Simulation summary

Calculations on TiCoMoAl [F$\bar{4}$3m] with PET-OMat-S (machine-learned potential) yield a G$_{Hill}$ of 35.42 GPa, a VRH-averaged elastic modulus E of 98.71 GPa, an elastic stiffness coefficient c$_{11}$ of 182.0 GPa, an elastic stiffness coefficient c$_{12}$ of 140.8 GPa, an elastic stiffness coefficient c$_{44}$ of 50.84 GPa and a Poisson's ratio (Voigt–Reuss–Hill average) of 0.394.